Computed values

NaO6Si2V (space group C2/c)
functional: r²SCAN+U
swelling with the Na, against the emptied crystal: 4.5 %
mean voltage for removing all the Na: 3.23 V
mean binding energy of the Na: 3.23 eV per atom
energy above rivals with all the Na removed: 61 meV per atom
mean voltage of taking out all its Na: 3.23 V